Simulation summary

## Hg$_{4}$CdSe$_{5}$ [I$\bar{4}$m2]
DFT (r2SCAN) results
modulus of elasticity in shear: 14 GPa
modulus of elasticity in tension: 38 GPa

## xenotime-type GdAsO$_{4}$
hybrid DFT (HSE06) results
remark: the magnetic order is undecided
magnetization M: 0.00 Bohr magnetons per atom